| compound | symmetry | theory | formation enthalpy [eV atom⁻¹] |
|---|---|---|---|
| BiAuSc₂O₆ | I4/mcm, #140 | r2SCAN+rVV10 | -2.21 |
| Pt₉Si | Cmcm, #63 | DFT (r2SCAN) | -0.22 |
| HfNbSe4 | P63/mmc | r2SCAN+rVV10 | -1.24 |
| Al₂HfSe₅ | P-3m1, #164 | r2SCAN+rVV10 | -1.10 |